Simulation summary

1. cubic In<sub>2</sub>O<sub>3</sub>, complex formed by a hafnium-on-indium substitution and interstitial fluorine (Hf<sub>In</sub>–F<sub>i</sub>), charge +1, spin 1/2, on the In site with 6 O at a mean 2.19 Å, about C1 symmetry, nucleus: In with 6 O at 2.11 to 2.24 Å, 4.61 Å from the atom with the most spin: PBEsol on HSE06 geometries (remark: a lower, rearranged state exists) e²Qq/h of ¹¹⁵In 102 MHz, integrated spin magnetization in the atom's Voronoi volume 0.002 electrons
2. one N atom on free-standing graphene with a divacancy whose 4 rim atoms each carry one H, where it lands: RPBE-D3(0) on r2SCAN+rVV10 geometries (remark: an electronic state is unsure) total m<sub>spin</sub> 0.99 μ_B, size of the largest atomic magnetic moment antiparallel to the main moment, integrated over its PAW sphere 0.12 μ_B, m<sub>max</sub> in the PAW sphere 0.43 μ_B
3. AlBrCl3(ads) → AlCl3(ads) + Br(ads) on Al-terminated D023-ZrAl3(110): harmonic transition-state theory on optB88-vdW//rev-vdW-DF2 (remark: the same calculation in rev-vdW-DF2 missed its lab check on barriers; no saddle, as the path falls straight to the products; a reactant or product has no intact minimum) log10 of the reverse rate coefficient in s⁻¹ per surface site at 300 °C, for unit coverages of the reacting species 7.6
4. single Sc atom on freestanding graphene with a divacancy reconstructed into three pentagons and three heptagons, at the transition state for passing through: r2SCAN+rVV10 vertical distance from the sheet midplane 0.20 angstrom, atoms-in-molecules (AIM) charge on Sc 1.76 e, r<sub>min</sub>(Sc–C) 1.97 angstrom, deformation energy of the sheet 9.58 eV
5. fluorinated β-Ga<sub>2</sub>O<sub>3</sub>(010) with 11.6 F/nm², ligand transfer F* + B(NMe2)3 → NMe2* + BF(NMe2)2, which hands NMe2 to a top Ga atom (originally bonded to 3 F and 2 O), 1.37 nm² cell: rev-vdW-DF2//r2SCAN+rVV10 (remark: not checked against measurements; the surface is metastable, as it has a lower form) energy of the most strongly bound state found relative to the separated reactants -1.98 eV, ΔE from the most strongly bound state found to the isolated products 0.82 eV
6. clean Cu<sub>2</sub>O(111) slab, C atom (bonded to O and Mo, and to Cu of the surface) of intact adsorbed Mo(CO)6, coverage 0.81 per nm²: r2SCAN on r2SCAN+rVV10 geometries (remark: another termination may be more stable; the surface is metastable, as it has a lower form; partly dissociated, with a bond stretched by over 18%; includes a rearrangement of the slab; a bond of the surface opens) ground-state partial charge on C from Bader analysis 0.76 e
7. amorphous oxide of In and Zn in the atomic ratio 2:1, O atom (bonded to 2 In and 2 Zn; 2.97 Å from the defect) at interstitial H (charge -1; as H on metal; nearest metals Zn at 1.6 Å, Zn at 1.7 Å, In at 2.9 Å, In at 3.3 Å and Zn at 3.6 Å): r²SCAN (remark: such values missed their lab check; a learned potential made the glass; usually not the lowest form at this charge; includes a lasting rearrangement of the glass) ¹⁷O quadrupolar coupling constant C_Q 1.67 MHz, asymmetry parameter η of the electric field gradient tensor 0.23
8. rutile SnO<sub>2</sub> (space group P4<sub>2</sub>/mnm, #136), complex formed by a fluorine-on-oxygen substitution and an indium-on-tin substitution (F<sub>O</sub>–In<sub>Sn</sub>), in its lowest form at each charge: DD-r2SCAN (remark: the supercell may bias an open shell's anisotropy; not checked against measurements) lowest eigenvalue of the elastic dipole tensor in charge state +1, with the Fermi level at the VBM (positive for lattice expansion) -2.0 eV, middle of the three eigenvalues of the elastic dipole P, charge state q = +1, Fermi level pinned at the VBM, P > 0 for expansion 9.9 eV, largest principal value of the elastic dipole tensor in charge state +1 with the Fermi level at the VBM (positive for lattice expansion) 16.6 eV